in-layer tungsten interstitial in freestanding single-layer 2H-WS₂ biaxially stretched by 2% | r2SCAN+rVV10 (remark: the same atoms are lower as another defect; such values missed their lab check) | transition level above valence band (+1/0) -0.01 eV | transition level below conduction band (+1/0) 1.48 eV | transition level relative to the vacuum level (+1/0) -5.82 eV